ZnHf₂B₂ (Cmmm), (0 1 0) surface; r2SCAN meta-GGA; surface energy per unit area 2.00 J m-2
Sc4In2O9 (P-3c1), (01-12) surface; r2SCAN meta-GGA; surface energy per unit area 1.33 J m-2
MnCdTe₂ (R3m), (0001) surface; r2SCAN+rVV10 (remark: may be polar); surface energy per unit area 0.66 J m-2
HP-bismuth sesquioxide (P31c), (11-20) surface; r2SCAN+rVV10; surface energy per unit area 0.70 J m-2
Tl₃Mn (P4₂/mnm), (1 0 1) surface; r2SCAN meta-GGA; surface energy per unit area 0.48 J m-2
In₆Ni₄Ca (I-42m), (1 0 1) surface, NSP calculation; r2SCAN meta-GGA; surface energy per unit area 1.18 J m-2
trigonal potassium lithium sulphate, (10-11) surface; r2SCAN+rVV10; surface energy per unit area 0.56 J m-2
AlZrAu₂ (Pmmn), (2 1 0) surface; r2SCAN meta-GGA; surface energy per unit area 1.26 J m-2
RbCaPS4 (P21/m), (012) surface; r2SCAN meta-GGA; surface energy per unit area 0.24 J m-2
MnLiH₃ (Pmmn), (1 0 1) surface; r2SCAN meta-GGA; surface energy per unit area 0.57 J m-2
Ag₂F₃ (R-3c), (01-12) surface; r2SCAN meta-GGA; surface energy per unit area 0.15 J m-2
Ti₄C₃O (R-3m), (01-18) surface; r2SCAN meta-GGA; surface energy per unit area 1.66 J m-2
CdZnTe2 (P-4m2), (112) surface; r2SCAN+rVV10; surface energy per unit area 0.39 J m-2
PbCaBa (Pnma), (1 0 0) surface; r2SCAN meta-GGA; surface energy per unit area 0.55 J m-2
OsMn₄V₅ (P4/mmm), (1 0 3) surface; r2SCAN meta-GGA; surface energy per unit area 2.52 J m-2
Ni₂Co₂MgY (Imm2), (1 1 2) surface; r2SCAN meta-GGA; surface energy per unit area 1.87 J m-2
ZnCo₇ (P-6m2), (30-31) surface; r2SCAN meta-GGA; surface energy per unit area 2.26 J m-2
Ni2Nb8O15 (C2/c), (113) surface; r2SCAN meta-GGA; surface energy per unit area 1.24 J m-2
Ga₂Mn (P4/mmm), (0 0 1) surface; r2SCAN meta-GGA; surface energy per unit area 1.14 J m-2
Be₈Na₆O₁₁ (P-1), (1 1 -3) surface; r2SCAN meta-GGA (remark: may be polar); surface energy per unit area 0.84 J m-2
Li2BiS3 (P-1), (111) surface; r2SCAN meta-GGA; surface energy per unit area 0.32 J m-2
cubic antiperovskite trisodium oxybromide, (1 0 0) surface; r2SCAN meta-GGA; surface energy per unit area 0.40 J m-2
cobalt(II) tellurite (Pnma), (0 0 1) surface; r2SCAN meta-GGA; surface energy per unit area 0.32 J m-2
ordered Ga₀.₇₅Al₀.₂₅N (Pmn2₁), (2 1 0) surface; r2SCAN meta-GGA; surface energy per unit area 2.00 J m-2